r²SCAN+rVV10 predicts that a pseudomorphic Cu monolayer on Ta(110) (remark: the added element's arrangement is assumed) has a d-band centre of top-layer Cu relative to the Fermi level of -2.91 eV. r²SCAN+rVV10 predicts that a pseudomorphic Cu monolayer on Mo(110) (remark: the added element's arrangement is assumed) has a d-band centre of top-layer Cu relative to the Fermi level of -2.47 eV. r²SCAN+rVV10 gives Ni/Cu(111) surface alloy with 0.25 ML Ni in the top layer (remark: the added element's arrangement is assumed) a d-band centre of top-layer Cu relative to the Fermi level of -2.49 eV and a d-band centre of top-layer Ni relative to the Fermi level of -1.05 eV. r²SCAN+rVV10 predicts that a pseudomorphic Cu monolayer on Ru(0001) (remark: the added element's arrangement is assumed) has a d-band centre of top-layer Cu relative to the Fermi level of -2.45 eV.